Crystal & Symmetry & System & Functional & Remark & Result \\
\hline
ReAl$_{6}$ & Cmcm & chlorine displaced off-center from the aluminum lattice site, aluminum site at Wyckoff position 8e & RPBE & not checked against measurements; a lower pair with a displaced host atom isn't counted & ΔE$_{f}$ relative to the most stable Cl site (Al-rich limit set by E$_{f}$ = 0 for a native defect) 1.52 eV; ΔE$_{f}$ relative to the most stable Cl site (Re-rich limit set by E$_{f}$ = 0 for a native defect) 0.31 eV; ΔE$_{f}$ relative to the most stable Cl site (midpoint chemical potentials) 0.52 eV \\
calcium disilicide & R$\bar{3}$m & (Cl$_{\mathrm{i}}$–V$_{\mathrm{Si}}$) defect complex, Si vacancy (6c, nearest neighbour Si at 2.38 Å) & DFT (PBEsol) & not checked against measurements & ΔE$_{f}$ relative to the most stable Cl site (Ca-rich limit set by E$_{f}$ = 0 for a native defect) 0.00 eV; ΔE$_{f}$ relative to the most stable Cl site (Si-rich limit set by E$_{f}$ = 0 for a native defect) 1.52 eV; ΔE$_{f}$ relative to the most stable Cl site (midpoint chemical potentials) 0.00 eV \\